Within PBEsol, tetragonal Os4TiMgSc4 (P4/m, #83) is found to have a ΔHf of -0.34 eV/atom. Within the bands' velocities (r2SCAN, with PBEsol's spin-orbit correction), rhombohedral TaHfB2N (R3m, #160) (spin-orbit: if heavy) is found to have an unscreened free-carrier plasma energy (r2SCAN meta-GGA, any SOC correction included) of 4.77 eV. Within r2SCAN+DMFT at 600 K with a fixed double counting, paramagnetic, with an assumed rate for phonons, cubic NiCoMnSi (F-43m, #216) (double counting: fixed, bands: r2scan, kelvin: 600) is found to have a ρ(T = 600 K) calculated within DMFT of 137 uOhm cm and a thermopower at 600 K from DMFT of -10 μV K⁻¹. Within r²SCAN, hexagonal Sn5GaMn6Hf (P-6m2, #187) is found to have a ΔHf of -0.12 eV/atom. Within r2SCAN+rVV10, triclinic La2O4 (P-1, #2) is found to have a rigidity modulus of 27 GPa and an elastic modulus (E) of 73 GPa. rhombohedral Ca3N (R-3c, #167) was studied in r²SCAN (remark: the magnetic order is undecided), where its maximum on-site magnetic moment equals 0.07 μ_B, its saturation magnetic polarisation Js equals 0.08 T and its abs(P(EF)) equals 14 %. The (411) surface of Sr4TiNb3O12 (Im-3m) was studied in r²SCAN, where its specific surface energy equals 1.40 J m-2. Within r²SCAN, tetragonal Ti3MgO (P4/mmm, #123) is found to have a mass per unit volume of 4.15 g/cm^3, an energy above the convex hull of competing phases of 172 meV atom⁻¹, a cohesive energy of the solid of 4.77 eV/atom and a DOS at the Fermi level of 0.42 per eV per atom. Within r²SCAN, Li2CuSi (F-43m) is found to have a ΔHf of -0.28 eV/atom. Within r²SCAN, a (01-12) slab of rhombohedral W3N2 (R-3m, #166) is found to have an electron work function of 4.44 eV. half-Heusler SnPtZr (temperature: 300, bands: hse06, carriers: holes, doping: 19) was studied in strained cells' levels (r2SCAN, without spin-orbit coupling), where its deformation potential E_def of the valence band equals 2.0 eV. Within HSE06, triclinic OsIr2PtP4Te4 (P1, #1) is found to have a theoretical VBM–CBM gap of 1.22 eV.